First-principles data

Task: estimate the DFT-HSE06 result for S on the C site in 4H-SiC (4H polytype, charge +1, spin 1/2, on the hexagonal site of C, about Cs symmetry, nucleus: C with 4 Si at 1.88 to 1.90 Å, 4.46 Å from the atom with the most spin, mean of 3 alike).
Answer: ¹³C hyperfine A-tensor eigenvalue closest to zero 22.8 MHz, ¹³C hyperfine principal value A2 (intermediate in magnitude) 22.8 MHz, ¹³C hyperfine tensor eigenvalue with the largest absolute value 25.6 MHz and core-polarization correction to the ¹³C Fermi-contact hyperfine coupling -0.34 MHz

Task: estimate the DFT-HSE06 result for a substitutional S dopant adjacent to a C self-interstitial in cubic C (space group Fd-3m, No. 227) (charge +1, spin 1/2, about C1 symmetry, nucleus: C with 4 C at 1.50 to 1.56 Å, 2.19 Å from the atom with the most spin).
Answer: ¹³C hyperfine A-tensor eigenvalue closest to zero 41.6 MHz, ¹³C hyperfine principal value A2 (intermediate in magnitude) 42.2 MHz, ¹³C hyperfine tensor eigenvalue with the largest absolute value 53.6 MHz and core-polarization correction to the ¹³C Fermi-contact hyperfine coupling -2.55 MHz

Q: What does DFT-HSE06 give for Be on the B site adjacent to C on the N site in cubic BN (charge -1, spin 1/2, about C3v symmetry, nucleus: C with 3 B at 1.55 Å and 1 Be at 1.82 Å, part of the defect and with the most spin)?
A: The ¹³C hyperfine A-tensor eigenvalue closest to zero is -22.7 MHz, the ¹³C hyperfine principal value A2 (intermediate in magnitude) is -22.7 MHz, the ¹³C hyperfine tensor eigenvalue with the largest absolute value is 164 MHz and the core-polarization correction to the ¹³C Fermi-contact hyperfine coupling is -69.9 MHz.

Q: What does DFT-HSE06 give for C on the Al site adjacent to a missing Al atom in sapphire (Al2O3) (charge 0, spin 1, about C1 symmetry, nucleus: C with 3 O at 1.28 to 1.29 Å, part of the defect, 6.87 Å from the atom with the most spin) (remark: the ground state is unsure)?
A: The ¹³C hyperfine A-tensor eigenvalue closest to zero is -0.33 MHz, the ¹³C hyperfine principal value A2 (intermediate in magnitude) is -0.39 MHz, the ¹³C hyperfine tensor eigenvalue with the largest absolute value is 0.73 MHz and the core-polarization correction to the ¹³C Fermi-contact hyperfine coupling is 0.00 MHz.